{"compound": "CrIr2Zn2", "space_group": "I4/mmm", "method": "r²SCAN", "reflectance (450 nm) [%]": 58, "reflectance (550 nm) [%]": 60, "reflectance (633 nm) [%]": 61, "reflectance (650 nm) [%]": 60}
{"compound": "rhombohedral RbMnBr2Cl", "space_group": "R-3m", "method": "HSE06", "calculated least direct gap [eV]": 4.64}